First-principles data

| Crystal | Case | Functional | Remark | Change in the cell's outward dipole (at the transition state, from the surface before the step) [e Å] |
|---|---|---|---|---|
| α-cristobalite SiO2(101) with a single-silanol density of 4.9 nm⁻² | reaction O-TaCl2(OH)2* + H2O → O-TaCl(OH)3* + HCl (co-reactant's ligand exchange; following O-H* + TaCl5 → O-TaCl4* + HCl and then O-TaCl4* + H2O → O-TaCl3(OH)* + HCl and then O-TaCl3(OH)* + H2O → O-TaCl2(OH)2* + HCl; the grafted Ta is bonded to one O and one OH of the surface), 1.63 nm² cell | r2SCAN+rVV10 | the saddle may be that of another motion | 0.05 |